Crystal & Symmetry & Method & Remark & Energy of mixing ΔE_mix (reference states: Co9Ag2Cu and Ir9Ag2Cu, both in space group Pm) [meV per atom] \\
\hline
Co3Ir6Ag2Cu & Pm & PBE & doubtful: it includes the strain energy of another functional's geometry & 3.846 \\
Co2Ir7Ag2Cu & Pm & PBE & doubtful: it includes the strain energy of another functional's geometry & -17.54 \\